Computed values

With DFT-PBEsol, we obtain for orthorhombic Ir5PdGe2Si in Amm2 a DOS within ~0.2 eV of E_F of 0.924 states/eV per atom.